Calculated properties

r2SCAN+rVV10 shifted to the HSE06 gap run on Rb2MnSeS2 in C2/m finished: static refractive index n(0) = 2.44, ion-clamped dielectric constant = 5.96, refractive index at 589 nm = 3.03, long-wavelength birefringence = 0.560, birefringence (λ = 589 nm) = 2.095, photon energy hν at the 1 per micron onset of direct absorption = 1.14 eV
r2SCAN+rVV10 shifted to the HSE06 gap run on C₂HO₂Br₃ in C2/c finished: static refractive index n(0) = 1.79, ion-clamped dielectric constant = 3.21, refractive index at 589 nm = 1.83, long-wavelength birefringence = 0.112, birefringence (λ = 589 nm) = 0.121, Abbe no. = 32